Calculated properties

Crystal, Space group, Case, Theory, Remark, Highest zone-center phonon frequency [cm⁻¹]
CuAlSe2, P4_2/m, -, MACE-MPA-0 (machine-learned potential), without LO-TO splitting, 392
P2S3, Pnma, -, rVV10, without LO-TO splitting, 489
LiCuAl2S4, I-4, -, DFT (PBEsol), without LO-TO splitting, 434
Hg3Zn3Se4Te2, Cm, at 2 GPa, PET-OMat-S+D3(BJ) (machine-learned potential), without LO-TO splitting, 222